Simulation summary

tetragonal Cd9O2S7 (#115), start: r²SCAN / G0W0 from r2SCAN / lowest direct r2SCAN+G0W0 bandgap 1.67 eV / energy of the minimum direct gap above E_g in r²SCAN-based G₀W₀ 0.00 eV
tetragonal AlMgNaS4Zn (#82), start: r²SCAN / G0W0 from r2SCAN / lowest direct r2SCAN+G0W0 bandgap 4.90 eV / energy of the minimum direct gap above E_g in r²SCAN-based G₀W₀ 0.00 eV